Gd₂H₄Te (R3̄m, No. 166) was studied in r2SCAN meta-GGA, where its ρ_calc equals 7.40 g/cc, its energy relative to the most stable decomposition products equals 15 meV/atom and its E_coh equals 3.75 eV per atom.
Within r2SCAN+rVV10, Cs3Au2Cl (Cmcm) is found to have a ρ_calc of 5.91 g/cc, an energy relative to the most stable decomposition products of 39 meV/atom and an E_coh of 2.83 eV per atom.
manganese orthogermanate (Pnma, No. 62) was studied in r2SCAN+U, where its ρ_calc equals 4.78 g/cc. As measured, it has a density of 4.82 g/cm³ (α, olivine type, X-ray density).
Rh₂NbIn (Fm3̄m, No. 225) was studied in r2SCAN meta-GGA, where its ρ_calc equals 10.56 g/cc, its energy relative to the most stable decomposition products equals 38 meV/atom, its E_coh equals 5.37 eV per atom and its total density of states (TDOS) at E_F equals 0.92 per eV per atom.
LiGdRh4B4 (F222) was studied in r2SCAN meta-GGA, where its ρ_calc equals 7.39 g/cc, its energy relative to the most stable decomposition products equals 46 meV/atom, its E_coh equals 5.81 eV per atom and its total density of states (TDOS) at E_F equals 0.18 per eV per atom.
Within r2SCAN meta-GGA, Li₃YP₂ (P3̄m1, No. 164) is found to have a ρ_calc of 2.95 g/cc, an energy relative to the most stable decomposition products of -5 meV/atom and an E_coh of 3.76 eV per atom.
Within r2SCAN+rVV10, Cs₂InCl₅ (Cmcm, No. 63) is found to have a ρ_calc of 3.38 g/cc, an energy relative to the most stable decomposition products of 18 meV/atom and an E_coh of 3.33 eV per atom.
Within r2SCAN meta-GGA, AuVS₂ (P6₃/mmc, No. 194) (ISPIN = 1) is found to have a ρ_calc of 7.69 g/cc and an E_coh of 4.33 eV per atom.
Na2CdS2 (Pbcn) was studied in r2SCAN meta-GGA, where its ρ_calc equals 3.10 g/cc, its energy relative to the most stable decomposition products equals 24 meV/atom and its E_coh equals 2.92 eV per atom.
Within r2SCAN meta-GGA, GdAuSn (F4̄3m, No. 216) is found to have a ρ_calc of 10.23 g/cc, an energy relative to the most stable decomposition products of -158 meV/atom and an E_coh of 4.48 eV per atom.
Within r2SCAN+rVV10, RbMgP (P4/nmm, No. 129) is found to have a ρ_calc of 2.97 g/cc, an energy relative to the most stable decomposition products of -118 meV/atom and an E_coh of 2.86 eV per atom.
Within r2SCAN meta-GGA, La6CoInSi (Immm) is found to have a ρ_calc of 6.23 g/cc, an energy relative to the most stable decomposition products of 43 meV/atom, an E_coh of 4.29 eV per atom and a total density of states (TDOS) at E_F of 0.80 per eV per atom.
Within r2SCAN meta-GGA, MgSi(PO₄)₂ (C2, No. 5) (ISPIN = 1) is found to have a ρ_calc of 2.40 g/cc and an E_coh of 5.64 eV per atom.
Sc2NiPdP2 (Pmn21) was studied in r2SCAN meta-GGA, where its ρ_calc equals 5.91 g/cc, its energy relative to the most stable decomposition products equals 29 meV/atom, its E_coh equals 5.21 eV per atom and its total density of states (TDOS) at E_F equals 0.034 per eV per atom.
Within r2SCAN meta-GGA, Cs₃RbAl₄Cl₁₆ (P4̄, No. 81) is found to have a ρ_calc of 2.41 g/cc, an energy relative to the most stable decomposition products of 21 meV/atom and an E_coh of 3.64 eV per atom.
La₅TiBi₃ (P6₃/mcm, No. 193) was studied in r2SCAN+rVV10, where its ρ_calc equals 8.00 g/cc, its energy relative to the most stable decomposition products equals 196 meV/atom, its E_coh equals 4.46 eV per atom and its total density of states (TDOS) at E_F equals 0.93 per eV per atom.
Within DFT (PBE), Nb₃Ni₅Sb₅ (Imm2, No. 44) is found to have a ρ_calc of 7.52 g/cc, an energy relative to the most stable decomposition products of 37 meV/atom, an E_coh of 4.75 eV per atom and a total density of states (TDOS) at E_F of 0.21 per eV per atom.
PbFCl-type strontium chlorofluoride was studied in r2SCAN meta-GGA, where its ρ_calc equals 3.97 g/cc, its energy relative to the most stable decomposition products equals -57 meV/atom and its E_coh equals 4.93 eV per atom.
NbMnSi (P-62m) was studied in r2SCAN meta-GGA, where its ρ_calc equals 6.78 g/cc, its energy relative to the most stable decomposition products equals 11 meV/atom, its E_coh equals 5.38 eV per atom and its total density of states (TDOS) at E_F equals 0.56 per eV per atom.
Within optB86b-vdW, ZrBr₂Cl (C2/m, No. 12) is found to have a ρ_calc of 4.19 g/cc.
TlOsF₆ (R3̄, No. 148) was studied in r2SCAN meta-GGA, where its ρ_calc equals 6.66 g/cc, its energy relative to the most stable decomposition products equals -92 meV/atom and its E_coh equals 4.04 eV per atom.
Ti₃W₂B₁₀ (R3̄m, No. 166) was studied in DFT (PBE), where its ρ_calc equals 7.78 g/cc, its energy relative to the most stable decomposition products equals -9 meV/atom, its E_coh equals 7.13 eV per atom and its total density of states (TDOS) at E_F equals 0.23 per eV per atom.
K₂Ni₃Se₄ (Fmmm, No. 69) (ISPIN = 1) was studied in DFT (PBE), where its ρ_calc equals 4.32 g/cc and its E_coh equals 3.58 eV per atom.
BaCdPb (P6₃/mmc, No. 194) was studied in r2SCAN meta-GGA, where its ρ_calc equals 7.07 g/cc, its energy relative to the most stable decomposition products equals -38 meV/atom, its E_coh equals 2.58 eV per atom and its total density of states (TDOS) at E_F equals 0.05 per eV per atom.